Simulation summary

formula & case & method & remark & quadrupole coupling C_Q of ⁷¹Ga [MHz] \\
\hline
amorphous InGaZnO$_4$ cooled from the melt at 270 K/ps & Ga atom (bonded to 4 O; 3.58 Å from the defect) at an O vacancy (charge +2; the missing O was bonded to 1 In, 1 Ga and 1 Zn; nearest metals In at 2.6 Å, Zn at 2.7 Å, Zn at 2.8 Å, Ga at 2.9 Å and In at 3.1 Å) & LAK on r²SCAN geometries & such values missed their lab check; a learned potential made the glass; includes a lasting rearrangement of the glass & 21.1 \\